Calculated properties

When Pt replacing Ti (PtTi) in rutile TiO<sub>2</sub> (charge +1, spin 1/2, about C1 symmetry, nucleus: O with 3 Ti at 1.93 to 1.99 Å, 2.76 Å from the atom with the most spin, mean of 2 alike) is calculated with HSE, the ¹⁷O isotropic hyperfine coupling constant is -3.29 MHz, the ¹⁷O dipolar hyperfine coupling T (A∥ = a<sub>iso</sub> + 2T) is -3.16 MHz, the ¹⁷O nuclear quadrupole coupling e²Qq/h is 1.87 MHz, the EFG asymmetry parameter η is 0.78, the site spin magnetisation (Voronoi-cell integration) is 0.017 electrons and the spin-up minus spin-down s occupation in the atom's PAW sphere is 0.001 electrons.